single Cu adatom on Mo(110) with Mg in a quarter of its top layer / r2SCAN+rVV10 (remark: the added element's arrangement is assumed) / adatom–Mo bond length (shortest) at the lowest-barrier diffusion transition state: 2.34 angstrom / height above the topmost atom of the clean surface at the saddle point of the lowest-barrier hop: 1.57 angstrom / Bader partial charge at the lowest-barrier hop's transition state: -0.41 e / abs(m_s) of the adatom from Hirshfeld partitioning, saddle point of the lowest-barrier hop: 0.00 μ_B